SOGGA predicts that monoclinic RbSc5Te8 (#12) (remark: doubtful: the gap is so narrow that the bands may be inverted) has a hole conductivity effective mass (directional harmonic mean) of 0.219 m_0.
r²SCAN predicts that tetragonal Ag2BeI4 (#121) has a hole conductivity effective mass (directional harmonic mean) of 0.645 m_0.
rVV10 predicts that a nanosheet of rhombohedral Mn3PtS8 (#166) (1-layer-thick film) (remark: doubtful: the gap is so narrow that the bands may be inverted) has a hole conductivity effective mass (directional harmonic mean) of 0.310 m_0.
r²SCAN predicts that monoclinic Ge3Se4Sn2Te (#8) (remark: doubtful) has a hole conductivity effective mass (directional harmonic mean) of 0.350 m_0.
MS1 gives cubic Fr2H6Pd (#225) a hole conductivity effective mass (directional harmonic mean) of 1.900 m_0.
PBEsol gives tetragonal Cu2I4Zn (#121) a hole conductivity effective mass (directional harmonic mean) of 0.531 m_0, a G_Hill of 12.87 GPa, a VRH Young's modulus of 32.77 GPa, a single-crystal elastic constant C11 of 34.40 GPa and a single-crystal elastic constant C12 of 18.42 GPa.
r²SCAN gives Rb2SnBr2Cl4 (I4/mmm) (remark: doubtful) a hole conductivity effective mass (directional harmonic mean) of 1.334 m_0.
mBEEF gives a nanosheet of trigonal GaHgITe (#156) (3 ML) a hole conductivity effective mass (directional harmonic mean) of 3.626 m_0.